Calculated properties

G0W0@ωB97X-D3(BJ)//ωB97X-D3(BJ) gives gaseous BOI (name: iodooxoboron) (remark: not checked against measurements) a binding energy of occupied level 5 (counted from the highest, with levels of like energy grouped) of 23.0 eV and a binding energy of occupied level 6 (counted from the highest, with levels of like energy grouped) of 30.8 eV.